Computed values

formula; case; functional; remark; Fermi contact term for ⁶⁹Ga [MHz]; dipolar hyperfine coupling T(⁶⁹Ga) (A∥ = A_iso + 2T) [MHz]
α-gallium mononitride; vacancy–iron complex (V_N–Fe_Ga), charge +1, spin 5/2, about Cs symmetry, nucleus: Ga with 4 N at 1.94 to 1.95 Å, 3.2 Å from the atom with the most spin; r2SCAN on HSE06 geometries; "the isotropic part lacks core polarization; in a test radical the isotropic part was over 25% off the all-electron value"; 13.9; 1.38